DFT (r2SCAN) run on ordered Hf0.5Zr0.5O2 [No. 7], N_O-Sc_Hf, polar orthorhombic polymorph, (001) planes occupied alternately by hafnium and zirconium, defect of net charge 0 at the oxygen position 2.04 to 2.13 Å from 2 Hf and 2.17 Å from 1 Zr finished: net Bader charge of one hafnium atom located 3.0 Å from the centre of the defect = 2.61 e, q_Bader(O) averaged over 2 atoms 3.1 Å from the defect center = -1.31 e, net Bader charge of one zirconium atom located 3.3 Å from the centre of the defect = 2.66 e, net Bader charge of one oxygen atom located 3.4 Å from the centre of the defect = -1.35 e, net Bader charge of one oxygen atom located 3.5 Å from the centre of the defect = -1.33 e, net Bader charge of one oxygen atom located 3.7 Å from the centre of the defect = -1.33 e
r2SCAN on HSE06 geometries run on c-BN, Cr_B center, charge +1, spin 1, about Td symmetry, nucleus: B with 4 N at 1.56 to 1.57 Å, 3.62 Å from the atom with the most spin, mean of 6 alike finished: ¹¹B quadrupolar coupling constant C_Q = -0.12 MHz, Voronoi atomic spin population ρ = 0.000 electrons